Hf_Y in delafossite YCuO2 (R-3m) (site fraction 1/7) was studied in r2SCAN+D3(BJ), where its energy of substitution equals 2.03 eV.

Within rev-vdW-DF2, Sb_Zr (site 2 of 2) in Mg2Zr3O8 (magnesium zirconium oxide) (C2/m) (site fraction 1/6) (remark: doubtful: it includes the strain energy of another functional's geometry) is found to have an energy of substitution of 7.05 eV.